DFT results

Calculations on a surface Zn atom (bonded to 4 O; 1.3 Å below the adsorbate-free surface's top heavy atom; one of 3 alike) beside intact adsorbed Si2H6 on hydroxylated wurtzite ZnO(0001), with 5.6 bridging OH per nm² (coverage 0.92 per nm²) with r2SCAN+rVV10 (remark: the slab has an unscreened polarization field; at best metastable, as a reacted form is lower; a bond of the surface opens) yield a minimum Zn–O bond length of 1.96 Å and a d_max(Zn–O) of 2.07 Å.